Calculated properties

| compound | space group | method | result | observed |
|---|---|---|---|---|
| orthorhombic K3SbS4 | - | r2SCAN+rVV10 | m_e* along b 1.0 m0; effective electron mass in the c direction 1.0 m0; effective mass of electrons along the crystallographic a axis 1.1 m0 | - |
| triclinic (NH4)2PO2NH2S | P-1 | r2SCAN+rVV10 | EFG V_zz (P) 1.48 ×10²¹ V/m²; (V_xx − V_yy)/V_zz at the P site 0.69; EFG V_zz (S) 16.2 ×10²¹ V/m²; (V_xx − V_yy)/V_zz at the S site 0.11; unsigned quadrupole coupling constant (QCC) of S 27.1 MHz; highest zero-field quadrupole resonance frequency of the S nuclei 13.6 MHz | - |
| orthorhombic HfB | Cmcm | r²SCAN | formation enthalpy -0.78 eV/atom | HfB (phase not stated): formation enthalpy -1.02 eV/atom (298 K) |
| triclinic C10H8Cl3N3OS | P-1 | r2SCAN+rVV10 | formation enthalpy -0.06 eV/atom | - |